Computed values

near-interfacial oxygen vacancy in the GeO2/Ge(001) system (5.1 Å into the amorphous GeO2 from interface 2, total charge 0, reaction: Ge-Ge + H2O → Ge-OH + H-Ge) was studied in r2SCAN+rVV10 (remark: one path at one site in one model; may include a change elsewhere in the stack; the top is that of the reactants' approach, before the bond breaks; not checked against measurements), where its energy of the transition state with respect to the neutral site plus free H2O equals -0.17 eV.
Within RPBE, a regular Si-O bond near the HfO2(100) (orthorhombic)/SiO2 (amorphous) interface (0.6 Å into the amorphous SiO2 from interface 1, total charge 0, reaction: among the atoms of Si-O + H2O, a step that breaks Hf-O, Hf-O and O-H and forms Hf-O and O-H) (remark: one path at one site in one model; a more direct path may be much lower; not checked against measurements) is found to have an energy of the transition state with respect to the neutral site plus free H2O of 1.56 eV.